| Formula | System | Theory | Remark | Segregation-induced change in GB specific resistance [fΩ m²] | Area-normalized resistance [fΩ m²] | Mean electron reflectance [%] | Landauer conductance per unit area [×10¹⁵ S/m²] |
|---|---|---|---|---|---|---|---|
| bcc Mo Σ7(321)[-111] symmetric tilt GB with S solute | interstitial solute, areal density 1.08 nm⁻² | LAK + Landauer transport | the same calculation in r2SCAN missed its lab check on pure metals' clean boundaries; may not be converged | 0.045 | 0.847 | 49.3 | 0.5817 |
| fcc Cu Σ9 (221)[1-10] symmetrical tilt grain boundary containing F | taking the place of copper atoms, 5.21 solute atoms per square nanometre | r2SCAN + Landauer transport | this method missed its lab check on pure metals' clean boundaries; the solute changed the boundary's structure | 0.517 | 0.766 | 46.6 | 0.6088 |
| Cl substituting for Al at the Σ3 (111)[1-10] symmetric tilt grain boundary in CsCl-type NiAl | GB solute coverage = 7.04 atoms nm⁻² | r2SCAN + Landauer transport | this method missed its lab check on pure metals' clean boundaries; the solute changed the boundary's structure; the solute may have parted the grains; may not be converged | 5.34 | 6.04 | 86.7 | 0.1436 |
| Ni impurity at the hcp Ru (10-11)[1-210] symmetric tilt GB | taking the place of ruthenium atoms, 1.52 solute atoms per square nanometre | LAK + Landauer transport | the same calculation in r2SCAN missed its lab check on pure metals' clean boundaries; may not be converged | 0.065 | 0.353 | 36.5 | 1.034 |